1. amorphous SiO2 with 4.1 Si-CH3 per nm², Si atom (in a molecule with no bond to the surface; bonded to 3 O and C) of intact adsorbed (3-aminopropyl)triethoxysilane, coverage 0.69 per nm²: r2SCAN ΔSCF on r2SCAN+rVV10 geometries (remark: not checked against measurements; one small patch, and a learned potential made the glass) core-level Si 2p3/2 binding-energy shift (relative to Si bonded to 3 O and C in gaseous APTES) -0.43 eV, initial-state part of the Si 2p3/2 shift (relative to Si bonded to 3 O and C in gaseous APTES) 0.20 eV, final-state (screening) part of the Si 2p3/2 shift (relative to Si bonded to 3 O and C in gaseous APTES) -0.63 eV
2. clean Ru(0001) surface, Si atom (bonded to N and 3 C) of intact adsorbed SiMe3(NMe2), coverage 0.99 per nm²: PBEsol ΔSCF on r2SCAN+rVV10 geometries (remark: not checked against measurements; the hole is probably overscreened in this small cell) core-level Si 2p3/2 binding-energy shift (relative to Si bonded to N and 3 C in gaseous SiMe3(NMe2), after adding the adsorbate-free surface's work function) 0.31 eV